| compound | symmetry | theory | result |
|---|---|---|---|
| U2Re2C3 | No. 12 | r2SCAN | ρλ figure of merit along the worst transport axis 65.5 ×10⁻¹⁶ Ω m² |
| Zr7Co2Pd2 | Imm2 | r2SCAN | ρλ figure of merit along the worst transport axis 37.0 ×10⁻¹⁶ Ω m² |
| Ca2AgAu | No. 11 | r2SCAN | ρλ figure of merit along the worst transport axis 20.7 ×10⁻¹⁶ Ω m² |
| Sr2Mg12Au7 | No. 174 | r2SCAN | ρλ figure of merit along the worst transport axis 21.6 ×10⁻¹⁶ Ω m² |
| MoNi3P2 | No. 26 | r2SCAN | ρλ figure of merit along the worst transport axis 64.6 ×10⁻¹⁶ Ω m² |
| CaPd4As2 | No. 65 | r2SCAN | ρλ figure of merit along the worst transport axis 19.5 ×10⁻¹⁶ Ω m² |
| Ca2Cu3Ga2 | No. 12 | r2SCAN | ρλ figure of merit along the worst transport axis 37.0 ×10⁻¹⁶ Ω m² |
| NiRhZn3 | No. 63 | r2SCAN | ρλ figure of merit along the worst transport axis 19.7 ×10⁻¹⁶ Ω m² |
| MoCr2Ir5 | No. 42 | r2SCAN | ρλ figure of merit along the worst transport axis 20.1 ×10⁻¹⁶ Ω m² |
| MoNi2Rh6 | No. 12 | r2SCAN | ρλ figure of merit along the worst transport axis 10.2 ×10⁻¹⁶ Ω m²; spin polarization of the current -8 % |
| Zr3Pt | No. 63 | r2SCAN | ρλ figure of merit along the worst transport axis 24.8 ×10⁻¹⁶ Ω m² |
| Ba3YbTa2O9 | No. 164 | r2SCAN | ρλ figure of merit along the worst transport axis 300 ×10⁻¹⁶ Ω m² |
| YbPd5Ga2 | No. 139 | r2SCAN | ρλ figure of merit along the worst transport axis 17.4 ×10⁻¹⁶ Ω m² |
| LaNiZn2 | No. 160 | r2SCAN | ρλ figure of merit along the worst transport axis 25.8 ×10⁻¹⁶ Ω m² |
| Zr2InB2 | No. 65 | r2SCAN | ρλ figure of merit along the worst transport axis 20.2 ×10⁻¹⁶ Ω m² |
| Zr2NiPtCu2In2 | No. 115 | r2SCAN | ρλ figure of merit along the worst transport axis 22.5 ×10⁻¹⁶ Ω m² |